First-principles data

* bcc Mo Σ13 (431)[-111] symmetric tilt grain boundary containing Ta, one solute atom per 1.01 nm²: DFT-r2SCAN (remark: not checked against measurements) FS segregation energy with the solute staying at the site exposed by cleavage, substitutional site in bulk Mo as zero (negative = bound) 0.03 eV